{"formula": "C49 Ge2Hf", "case": "+1% [001] uniaxial strain", "xc": "PBEsol", "density of states within about 0.2 eV of the Fermi level [states/eV per atom]": 0.279, "energy relative to the unstrained cell [meV/atom]": 0.924, "uniaxial stress, positive in tension [GPa]": 1.651}
{"formula": "monoclinic HfSeTaTe3", "sg": "Pm, No. 6", "case": "+2% (001) biaxial strain", "xc": "r2SCAN", "density of states within about 0.2 eV of the Fermi level [states/eV per atom]": 0.455}
{"formula": "trigonal AlNdSi2", "sg": "P-3m1, No. 164", "xc": "PBEsol", "density of states within about 0.2 eV of the Fermi level [states/eV per atom]": 1.601, "spin polarisation near the Fermi level [%]": 81.37, "largest spin moment on one atom [μB]": 3.201}
{"formula": "rhombohedral IrPt", "sg": "R-3m, No. 166", "xc": "rev-vdW-DF2", "density of states within about 0.2 eV of the Fermi level [states/eV per atom]": 1.306, "mean Fermi velocity [10⁵ m/s]": 4.942}